formula	symmetry	case	functional	result
Ho2Mg3Ga6Al9	R-3m	-	r²SCAN	modulus of rigidity (G) 43 GPa; Young's modulus E 107 GPa
orthorhombic Ag2SiO3	Cmc21, no. 36	-	r²SCAN	enthalpy of formation -1.55 eV atom⁻¹
trigonal Cu6In5AlO12	P-31m, no. 162	temperature: 300, grain: 50	r2SCAN+U	κph ∥ c (300 K, BTE, r2SCAN with Hubbard U) 13.84 W/m-K; r2SCAN+U lattice thermal conductivity at 300 K for a grain size of 50 nm, normalized to the bulk value 39 %
monoclinic BiSbAsTe3SI	Pm, no. 6	-	HSE06 with spin-orbit coupling	CBM k-linear spin-splitting strength (HSE06+SOC) 1.25 eV Å; overall proportion of CBM spin polarization along one axis from HSE06 52 %; direct–fundamental bandgap difference ΔEg in HSE06 with SOC 0.00 eV; overall proportion of VBM spin polarization along one axis from HSE06 57 %; valence-band-edge valley splitting calculated with HSE06 0.000 meV; relative weight of the Rashba component in the HSE06 conduction-band-edge spin texture 99 %
Hf8O15	P1	-	r²SCAN	ρ 10.07 g/cc; E_hull (compound itself excluded from the hull) 47 meV/atom; E_coh per atom 7.74 eV atom⁻¹
orthorhombic GdMnFeO5	Pbam, no. 55	-	HSE06	calculated minimum vertical gap between the valence and conduction bands 3.07 eV; calculated energy gap including spin-orbit interaction 2.38 eV
orthorhombic Zn2SiS2	Imm2, no. 44	-	r²SCAN	modulus of rigidity (G) 39 GPa; Young's modulus E 100 GPa
triclinic NiTiGe2O7	P1, no. 1	-	r2SCAN+U	modulus of rigidity (G) 64 GPa; Young's modulus E 160 GPa
ReSiB3As4	P3m1	-	r²SCAN	cell volume per atom 14.9 Å3/atom
orthorhombic HfWRe2N6(110)	Amm2, no. 38	-	r²SCAN	surface energy per unit area 2.41 J/m²
Ca3Sb2	P-3m1	-	r2SCANh	calculated minimum vertical gap between the valence and conduction bands 2.40 eV; ρ 3.55 g/cc; E_hull (compound itself excluded from the hull) 20 meV/atom
orthorhombic CdTeO3	Pbca, no. 61	-	r²SCAN	modulus of rigidity (G) 20 GPa; Young's modulus E 55 GPa